Computed values

Compound; System; Theory; Remark; Nuclear quadrupole coupling constant C_Q of ¹⁷O [MHz]
amorphous InGaZnO4 generated with a cooling rate of 270 K/ps; "O atom (bonded to 1 In and 2 Ga; 3.83 Å from the defect) at an O vacancy holding one H (charge -1; as H on metal; the missing O was bonded to 2 In and 1 Ga; nearest metals In at 1.8 Å, Ga at 2.1 Å, In at 2.4 Å, In at 3.5 Å and Ga at 3.5 Å)"; LAK on r2SCAN geometries; "such values missed their lab check; a learned potential made the glass; it may ionize in a larger cell; metals trap two of the electrons, and in HSE06 such forms are almost never as stable as charge +1"; 4.19